Relaxed structures from a DFT study of these cases:
- Pd in place of one Ti atom in the top plane of the Ti(0001) surface
- Pd in place of one Ti atom 2.2 Å below the Ti(0001) surface
- Pd in place of one Ti atom 4.5 Å below the Ti(0001) surface

They can include metastable forms, forms that only their symmetry keeps from distorting, and reference structures, such as a clean host or a free molecule. Many lattices were held, and may come from another functional. Learned potentials proposed many of the starting structures, and made any amorphous part.

A slab (1 Pd and 41 Ti atoms), relaxed in rev-vdW-DF2 with the first 14 atoms held:
42
Lattice="7.7096 0 0 -3.8548 6.6767 0 0 0 25" pbc="T T F"
Ti 6.058 0.318 5.5
Ti 1.101 1.272 5.5
Ti 3.855 2.225 5.5
Ti -1.101 3.179 5.5
Ti 1.652 4.133 5.5
Ti 4.405 5.087 5.5
Ti -0.551 6.041 5.5
Ti 4.406 0.636 7.805
Ti -0.551 1.59 7.805
Ti 2.203 2.543 7.805
Ti 4.956 3.497 7.805
Ti 0 4.451 7.805
Ti 2.753 5.405 7.805
Ti -2.203 6.359 7.805
Ti 6.056 0.306 10.146
Ti 1.105 1.278 10.139
Ti 3.859 2.219 10.139
Ti -1.102 3.18 10.133
Ti 1.663 4.138 10.145
Ti 4.394 5.094 10.146
Ti -0.559 6.04 10.139
Ti 4.411 0.637 12.429
Ti -0.561 1.582 12.422
Ti 2.2 2.547 12.429
Ti 4.952 3.51 12.423
Ti 0.012 4.446 12.424
Ti -2.205 6.352 12.429
Ti 2.752 5.406 12.536
Ti 6.057 0.327 14.778
Ti 1.086 1.265 14.772
Ti 3.858 2.239 14.777
Ti -1.103 3.181 14.767
Ti 1.644 4.125 14.779
Ti 4.413 5.082 14.778
Ti -0.537 6.031 14.776
Pd 2.743 5.395 16.918
Ti 4.371 0.638 16.966
Ti -0.529 1.607 16.951
Ti 2.211 2.502 16.964
Ti 4.961 3.465 16.955
Ti -0.034 4.456 16.956
Ti -2.182 6.38 16.96

A slab (1 Pd and 41 Ti atoms), relaxed in rev-vdW-DF2 with the first 14 atoms held:
42
Lattice="7.7096 0 0 -3.8548 6.6767 0 0 0 25" pbc="T T F"
Ti 6.058 0.318 5.5
Ti 1.101 1.272 5.5
Ti 3.855 2.225 5.5
Ti -1.101 3.179 5.5
Ti 1.652 4.133 5.5
Ti 4.405 5.087 5.5
Ti -0.551 6.041 5.5
Ti 4.406 0.636 7.805
Ti -0.551 1.59 7.805
Ti 2.203 2.543 7.805
Ti 4.956 3.497 7.805
Ti 0 4.451 7.805
Ti 2.753 5.405 7.805
Ti -2.203 6.359 7.805
Ti 3.842 2.224 10.131
Ti -1.086 3.163 10.138
Ti 1.653 4.137 10.136
Ti 4.412 5.094 10.146
Ti 6.054 0.339 10.16
Ti 1.102 1.272 10.16
Ti -0.554 6.03 10.185
Ti 4.362 0.658 12.429
Ti 2.211 2.606 12.44
Ti 4.967 3.453 12.395
Ti -0.004 4.433 12.408
Ti 2.747 5.405 12.413
Ti -2.191 6.37 12.445
Ti -0.537 1.605 12.456
Pd -0.487 5.983 14.582
Ti 4.336 5.018 14.744
Ti 6.164 0.303 14.756
Ti 1.189 1.344 14.761
Ti 3.838 2.227 14.806
Ti -1.159 3.282 14.83
Ti 1.621 4.207 14.907
Ti -2.043 6.208 16.727
Ti 4.449 0.41 16.788
Ti -0.469 1.607 16.889
Ti 2.226 2.511 17.005
Ti 4.975 3.473 16.978
Ti 2.812 5.43 17.021
Ti 0.006 4.402 17.208

A slab (1 Pd and 41 Ti atoms), relaxed in rev-vdW-DF2 with the first 14 atoms held:
42
Lattice="7.7096 0 0 -3.8548 6.6767 0 0 0 25" pbc="T T F"
Ti 6.058 0.318 5.5
Ti 1.101 1.272 5.5
Ti 3.855 2.225 5.5
Ti -1.101 3.179 5.5
Ti 1.652 4.133 5.5
Ti 4.405 5.087 5.5
Ti -0.551 6.041 5.5
Ti 4.406 0.636 7.805
Ti -0.551 1.59 7.805
Ti 2.203 2.543 7.805
Ti 4.956 3.497 7.805
Ti 0 4.451 7.805
Ti 2.753 5.405 7.805
Ti -2.203 6.359 7.805
Ti 6.06 0.357 10.146
Ti 1.066 1.256 10.146
Ti 3.814 2.216 10.115
Ti -1.069 3.158 10.146
Ti 1.663 4.174 10.114
Ti 4.434 5.059 10.114
Ti -0.551 6.042 10.127
Ti 4.335 0.691 12.411
Ti 2.169 2.605 12.413
Ti 4.915 3.44 12.413
Ti 0.08 4.483 12.41
Ti 2.82 5.401 12.414
Ti -2.219 6.272 12.411
Pd -0.553 1.589 12.457
Ti 6.046 0.338 14.735
Ti 1.083 1.254 14.733
Ti -1.083 3.174 14.732
Ti 3.813 2.214 14.797
Ti 1.658 4.171 14.797
Ti 4.43 5.06 14.799
Ti -0.555 6.041 14.751
Ti 4.415 0.609 16.92
Ti -0.555 1.589 16.874
Ti 2.167 2.536 16.911
Ti 4.976 3.471 16.911
Ti -0.034 4.45 16.917
Ti 2.759 5.435 16.912
Ti -2.191 6.385 16.919
